Simulation summary

Crystal & Symmetry & System & Theory & N↑ − N↓ summed over all Al atoms [electrons] & N↑ − N↓ summed over all N atoms [electrons] & N↑ − N↓ summed over all Zr atoms [electrons] \\
\hline
wurtzite AlN & P63mc & Zr on Al's site next to Zr on Al's site, charge -1, spin 1/2, about Cs symmetry & DD-PBE0 on HSE06 geometries & 0.20 & 0.26 & 0.53 \\